Crystal; Case; Method; Remark; Initial-state Zn 1s binding-energy shift (relative to its element's mean in the defect-free film) [eV]; Initial-state Zn 1s binding-energy shift (relative to the same atom without the defect) [eV]
amorphous Ga-Zn-O with Ga:Zn = 1:1; "Zn atom (bonded to 4 O; 2.61 Å from the defect) at interstitial H (charge -1; as a hydroxyl; nearest metals Zn at 2.3 Å, Zn at 2.5 Å, Zn at 2.6 Å, Zn at 2.6 Å and Ga at 2.8 Å)"; r²SCAN; "not checked against measurements; a learned potential made the glass; metals trap two of the electrons; without the cell's charged background, about 0.2 eV higher per unit of positive charge; with the core hole its sign may differ"; 0.18; 0.56
amorphous In-Ga-Zn-O (In:Ga:Zn = 1:1:2); "Zn atom (bonded to 4 O; 3.18 Å from the defect) at interstitial H (charge +1; as a hydroxyl; nearest metals Ga at 2.5 Å, Zn at 2.6 Å, Ga at 2.7 Å, In at 2.7 Å and In at 2.8 Å)"; r²SCAN; "not checked against measurements; a learned potential made the glass; includes a lasting rearrangement of the glass; without the cell's charged background, about 0.2 eV higher per unit of positive charge; with the core hole its sign may differ"; 0.07; 0.36
amorphous In-Zn-O with In:Zn = 1:3; "Zn atom (bonded to 4 O; 3.35 Å from the defect) at interstitial H (charge -1; as a hydroxyl; nearest metals Zn at 2.2 Å, Zn at 2.4 Å, Zn at 2.5 Å, Zn at 2.5 Å and Zn at 2.6 Å)"; r²SCAN; "not checked against measurements; a learned potential made the glass; it may ionize in a larger cell; metals trap two of the electrons, and in HSE06 such forms are almost never as stable as charge +1; without the cell's charged background, about 0.2 eV higher per unit of positive charge; with the core hole its sign may differ"; 0.03; 0.05
amorphous In-Zn-O with In:Zn = 1:1; "Zn atom (bonded to 4 O; 2.94 Å from the defect) at an O vacancy (charge +2; the missing O was bonded to 2 In and 2 Zn; nearest metals Zn at 2.4 Å, In at 2.5 Å, Zn at 2.7 Å, In at 2.8 Å and Zn at 2.9 Å)"; r²SCAN; "not checked against measurements; a learned potential made the glass; without the cell's charged background, about 0.2 eV higher per unit of positive charge; with the core hole its sign may differ"; 0.13; -0.02
amorphous InGaZnO4 generated with a cooling rate of 3 K/ps; "Zn atom (bonded to 4 O; 3.55 Å from the defect) at an O vacancy (charge 0; the missing O was bonded to 2 In and 1 Ga; nearest metals In at 1.4 Å, In at 2.3 Å, Ga at 2.4 Å, In at 3.1 Å and Zn at 3.2 Å)"; r²SCAN; "not checked against measurements; a learned potential made the glass; with the core hole its sign may differ"; -0.12; 0.08
amorphous In-Zn oxide (In:Zn = 1:5); "Zn atom (bonded to 4 O; to 5 O without the defect; 3.57 Å from the defect) at interstitial H (charge -1; as H on metal; nearest metals Zn at 1.7 Å, Zn at 1.7 Å, Zn at 1.9 Å, Zn at 3.1 Å and Zn at 3.2 Å)"; r²SCAN; "not checked against measurements; a learned potential made the glass; usually not the lowest form at this charge; without the cell's charged background, about 0.2 eV higher per unit of positive charge; with the core hole its sign may differ"; 0.39; 0.11
amorphous In-Ga-Zn oxide (In:Ga:Zn = 5:1:3); "Zn atom (bonded to 4 O and 1 H; to 4 O without the defect; 1.94 Å from the defect) at interstitial H (charge -1; as H on metal; nearest metals Zn at 1.7 Å, Zn at 1.9 Å, In at 2.3 Å, Ga at 2.4 Å and Zn at 3.1 Å)"; r²SCAN; "not checked against measurements; a learned potential made the glass; usually not the lowest form at this charge; without the cell's charged background, about 0.2 eV higher per unit of positive charge; with the core hole its sign may differ"; 0.12; -0.09
amorphous In-Zn-O with In:Zn = 1:2; "Zn atom (bonded to 4 O; 2.41 Å from the defect) at interstitial H (charge -1; as a hydroxyl; nearest metals Zn at 2.4 Å, Zn at 2.5 Å, Zn at 2.5 Å, Zn at 2.5 Å and In at 3.1 Å)"; r²SCAN; "not checked against measurements; a learned potential made the glass; it may ionize in a larger cell; metals trap two of the electrons, and in HSE06 such forms are almost never as stable as charge +1; includes a lasting rearrangement of the glass; without the cell's charged background, about 0.2 eV higher per unit of positive charge; with the core hole its sign may differ"; -0.22; 0.09
amorphous In-Zn-O with In:Zn = 2:1; "Zn atom (neighbours O at 2.00, 2.01, 2.13 and 2.32 Å; H at 1.74 Å; nearest metal In at 3.11 Å; 1.74 Å from the defect) at an O vacancy with one H 3.3 Å away (charge -1; as H on metal; the missing O was bonded to 3 In and 1 Zn; the metals nearest to the vacant site are In at 1.8 Å, In at 1.9 Å, In at 2.0 Å, In at 3.4 Å and In at 3.5 Å)"; r²SCAN; "not checked against measurements; a learned potential made the glass; metals trap two of the electrons, and in HSE06 such forms are almost never as stable as charge +1; without the cell's charged background, about 0.2 eV higher per unit of positive charge; with the core hole its sign may differ"; 0.44; 0.49
amorphous In-Ga-Zn-O (In:Ga:Zn = 1:2:1); "Zn atom (bonded to 4 O; 3.27 Å from the defect) at interstitial H (charge -1; as a hydroxyl; nearest metals Zn at 2.5 Å, Ga at 2.5 Å, Ga at 2.6 Å, Zn at 2.9 Å and Ga at 3.1 Å)"; r²SCAN; "not checked against measurements; a learned potential made the glass; it may ionize in a larger cell; metals trap two of the electrons, and in HSE06 such forms are almost never as stable as charge +1; includes a lasting rearrangement of the glass; without the cell's charged background, about 0.2 eV higher per unit of positive charge; with the core hole its sign may differ"; -0.03; -0.16
amorphous In-Zn-O with In:Zn = 5:1; "Zn atom (bonded to 4 O; 2.66 Å from the defect) at interstitial H (charge -1; as H on metal; nearest metals In at 1.9 Å, In at 2.0 Å, Zn at 2.7 Å, In at 3.2 Å and In at 3.4 Å)"; r²SCAN; "not checked against measurements; a learned potential made the glass; usually not the lowest form at this charge; without the cell's charged background, about 0.2 eV higher per unit of positive charge; with the core hole its sign may differ"; 0.52; 0.08
amorphous In-Ga-Zn oxide (In:Ga:Zn = 5:1:6); "Zn atom (bonded to 4 O; 3.32 Å from the defect) (the higher in shift of 2 such) at an O vacancy holding one H (charge -1; as H on metal; the missing O was bonded to 2 In and 1 Ga; nearest metals Ga at 1.6 Å, In at 1.7 Å, In at 2.4 Å, Zn at 3.3 Å and Zn at 3.7 Å)"; r²SCAN; "not checked against measurements; a learned potential made the glass; it may ionize in a larger cell; metals trap two of the electrons, and in HSE06 such forms are almost never as stable as charge +1; without the cell's charged background, about 0.2 eV higher per unit of positive charge; with the core hole its sign may differ"; 0.17; 0.02